DFT results

ωB97M-V/SMD//B3LYP-D4 with no outer waters and a literature proton hydration energy predicts that the aqueous acid–base equilibrium [MoO2(H2PO4)2(H2O)2] ⇌ H⁺ + [MoO2(H2PO4)2(OH)(H2O)]⁻ (ligand, in any protonation state: phosphate) (remark: this method missed its lab check; the method's mean absolute error on like measurements is 4.1 log units) has a dissociation constant (pKa, 25 °C) of -5.9 and a standard Gibbs energy of reaction (Δ_rG°) at 25 °C of -33.4 kJ/mol.